Calculated properties

Task: estimate the HSE06 result for the SmRh₂Ge₂ (100) surface in No. 139 (film thickness 4.1 Å).
Answer: net moment 1.18 μB per atom

Task: estimate the r²SCAN result for TaAlCo3Cu in R3m.
Answer: net moment 0.68 μB per atom

Task: estimate the SCAN result for Cs4CdFeF8 in Cmmm.
Answer: net moment 0.29 μB per atom

Q: What does PBEsol give for the MnPtAl (112̄0) surface in No. 194 (film thickness 8.6 Å)?
A: The net moment is 1.19 μB per atom.

Q: What does LDA give for K₂MnH₆ in No. 225?
A: The net moment is 0.33 μB per atom.

Task: estimate the HSE06 result for MnFe2Ni2 in R-3m.
Answer: net moment 2.37 μB per atom

Task: estimate the r²SCAN result for the (001) surface of InCrO3 in Pnma (5.2 Å film) (remark: not the ground state).
Answer: net moment 0.60 μB per atom

Q: What does vdW-DF-cx give for MnNiSe₂S₂ in No. 8?
A: The net moment is 0.40 μB per atom.

Task: estimate the PBEsol result for the ScMn₂Al₅ (100) surface in No. 139 (film thickness 7.8 Å).
Answer: net moment 0.69 μB per atom

Task: estimate the LDA+U result for the CmO₂ (311) surface in No. 225 (film thickness 9.7 Å).
Answer: net moment 2.00 μB per atom

Q: What does r²SCAN give for La3CeCo2Ni2N2 in Fmmm?
A: The net moment is 0.29 μB per atom.

Task: estimate the r²SCAN result for Fe₃Ir₈ in No. 12.
Answer: net moment 0.87 μB per atom

Q: What does PBEsol give for a (100) slab of ScHfSn (thickness ≈ 8 Å, indexed as {110} in the underlying tetragonal cell, Ti substituted for the outermost Sc)?
A: The net moment is 0.20 μB per atom.

Task: estimate the PBEsol result for the MgMnF₄ (001) surface in No. 15 (film thickness 7.3 Å).
Answer: net moment 0.83 μB per atom

Q: What does PBEsol+SOC give for RhMn₃Te₈ in No. 166?
A: The net moment is 0.74 μB per atom.

Q: What does PBEsol give for the CoAg₃Al₃ (112̄0) surface in No. 160 (film thickness 5.7 Å)?
A: The net moment is 0.19 μB per atom.

Q: What does AM05 give for MnPdNi in No. 187?
A: The net moment is 1.53 μB per atom.

Q: What does PBEsol give for Co₂Ag₃Cu₃ in No. 12?
A: The net moment is 0.42 μB per atom.

Task: estimate the r2SCAN+D3(BJ) result for La₂ZnVO₆ in No. 148.
Answer: net moment 0.10 μB per atom

Task: estimate the HISS result for the MnAuO₃ (100) surface in No. 11 (film thickness 4.4 Å) (remark: not the ground state).
Answer: net moment 0.80 μB per atom

Task: estimate the rev-vdW-DF2 result for InSnCrF6 in P3.
Answer: net moment 0.33 μB per atom

Task: estimate the r2SCAN+rVV10 result for the FeCo₃Ge (001) surface in No. 63 (film thickness 7.9 Å).
Answer: net moment 1.60 μB per atom

Task: estimate the WC result for copper chromium disulfide (CuCrS₂) in No. 160.
Answer: net moment 0.75 μB per atom

Task: estimate the PBEsol result for MnAu₅Cu₆ in No. 71.
Answer: net moment 0.32 μB per atom

Task: estimate the PBEsol result for the Ru₃Co (0001) surface in No. 194 (film thickness 4.2 Å).
Answer: net moment 0.18 μB per atom

Task: estimate the PBEsol result for Y₃UBi₄ in No. 221.
Answer: net moment 0.35 μB per atom

Q: What does r²SCAN give for Fe₂IrRh₃Pt₃ in No. 8 (remark: not the ground state)?
A: The net moment is 1.03 μB per atom.

Task: estimate the PBEsol result for CsRbNp₂Cu₂S₆ in No. 38.
Answer: net moment 0.50 μB per atom

Q: What does r²SCAN give for IrCoAl2 in P4/mmm?
A: The net moment is 0.10 μB per atom.

Q: What does PBEsol give for RbEuSe₂ in No. 166?
A: The net moment is 1.50 μB per atom.

Q: What does LDA give for the MnAl₂ (010) surface in No. 70 (film thickness 7.9 Å)?
A: The net moment is 0.62 μB per atom.

Task: estimate the PBEsol result for the Pu₃Ga (111) surface in No. 221 (film thickness 5.1 Å) (remark: not the ground state).
Answer: net moment 4.35 μB per atom